| crystal | case | functional | remark | result |
|---|---|---|---|---|
| reaction HF* + O* → OH* + F* on Al/Cu-terminated θ-CuAl2(101) | - | RPBE//rev-vdW-DF2 | not checked against measurements | ΔE_r (each adsorbed species calculated separately) -1.11 eV |
| amorphous Zn2SiO4 | reaction Zn-O + HF → Zn-F + H-O of one molecule with one Zn-O bond, at one 1.95 Å bond picked as typical, with the attacked Zn bonded to 4 O, and the leaving O to 1 Si and 2 Zn at angles of 109° and 135° to the bond | r2SCAN on r2SCAN+rVV10 geometries | the same calculation in r2SCAN+rVV10 missed its lab check on reaction energies; a learned potential made the glass; other bonds change too; the search is unsure in glasses with a metal; the attacked bond doesn't fully break | ΔE_rxn (vs. free molecule + empty glass, negative = favourable) 0.45 eV |